Calculated properties

| Crystal | Space group | Functional | Result |
|---|---|---|---|
| Na₂YBiSe₄ | P2/m, no. 10 | HSE | mean distance from Se to its 6 nearest neighbours 2.978 Å |
| AsTaO4 | Pnc2 | r²SCAN | energy of formation -2.2 eV per atom |